| compound | system | method | remark | highest thermodynamically stable charge state [e] |
|---|---|---|---|---|
| ferroelectric orthorhombic zirconium dioxide | boron dopant on an oxygen site, substitutional site 4a, first coordination shell 4 × Zr and 3 × O, average site-to-neighbour distance 2.35 Å | r2SCAN with HSE06 band edges | a further charge may be stable | 3 |